Computed values

| crystal | symmetry | system | method | result |
|---|---|---|---|---|
| CoCuO3 | C2/m | - | DFT-r2SCAN | mean atomic volume 9.6 A^3/atom |
| rhombohedral W₂CoAl₃ | No. 166 | - | BLYP | density of states within about 0.2 eV of the Fermi energy 0.306 states/eV per atom |
| cubic TiFe₄Ir | No. 216 | spins parallel | DFT-HSE06 | net magnetic moment μ 1.84 Bohr magnetons per atom |
| cubic Ti₁₅Ru | No. 221 | - | SG4 | mean atomic volume 16.3 A^3/atom |